Simulation summary

Crystal & Case & Functional & Remark & Oxygen-17 quadrupolar coupling C_Q [MHz] & EFG tensor asymmetry \\
\hline
glassy InGaZnO₄ & O atom (bonded to 1 In and 3 Zn; 2.61 Å from the defect) at an O vacancy holding one H (charge -1; as H on metal; the missing O was bonded to 3 In; nearest metals In at 1.9 Å, In at 2.0 Å, In at 2.2 Å, Zn at 3.0 Å and In at 3.1 Å) & DFT (r2SCAN) & such values missed their lab check; a learned potential made the glass; it may ionize in a larger cell; metals trap two of the electrons, and in HSE06 such forms are almost never as stable as charge +1 & -1.81 & 0.40 \\